Compound, Symmetry, Theory, Result
NaTiSe4, P21/c, r²SCAN, mean atoms-in-molecules (AIM) basin volume for Na 10.5 Å^3; mean atoms-in-molecules (AIM) basin volume for Ti 9.7 Å^3; mean atoms-in-molecules (AIM) basin volume for Se 32.2 Å^3
Hf7TiO16, P1, r²SCAN, mean atoms-in-molecules (AIM) basin volume for Hf 9.8 Å^3; mean atoms-in-molecules (AIM) basin volume for Ti 7.2 Å^3; mean atoms-in-molecules (AIM) basin volume for O 11.8 Å^3
Rb2HgBrCl3, Immm, r2SCAN+rVV10, mean atoms-in-molecules (AIM) basin volume for Rb 30.1 Å^3; mean atoms-in-molecules (AIM) basin volume for Hg 19.1 Å^3; mean atoms-in-molecules (AIM) basin volume for Br 33.9 Å^3; mean atoms-in-molecules (AIM) basin volume for Cl 36.0 Å^3
ZnMo2O7, P21, r²SCAN, mean atoms-in-molecules (AIM) basin volume for Zn 10.1 Å^3; mean atoms-in-molecules (AIM) basin volume for Mo 11.0 Å^3; mean atoms-in-molecules (AIM) basin volume for O 17.7 Å^3
CaMg6Al, Amm2, r²SCAN, mean atoms-in-molecules (AIM) basin volume for Ca 15.6 Å^3; mean atoms-in-molecules (AIM) basin volume for Mg 20.3 Å^3; mean atoms-in-molecules (AIM) basin volume for Al 50.3 Å^3
ScRh2IrB, P4/mmm, r²SCAN, mean atoms-in-molecules (AIM) basin volume for Sc 10.0 Å^3; mean atoms-in-molecules (AIM) basin volume for Rh 16.9 Å^3; mean atoms-in-molecules (AIM) basin volume for Ir 19.4 Å^3; mean atoms-in-molecules (AIM) basin volume for B 5.7 Å^3
La2Ir7, R-3m, r²SCAN, mean atoms-in-molecules (AIM) basin volume for La 19.0 Å^3; mean atoms-in-molecules (AIM) basin volume for Ir 18.1 Å^3
Sr6AgAu, P-31c, r²SCAN, mean atoms-in-molecules (AIM) basin volume for Sr 38.5 Å^3; mean atoms-in-molecules (AIM) basin volume for Ag 69.0 Å^3; mean atoms-in-molecules (AIM) basin volume for Au 72.4 Å^3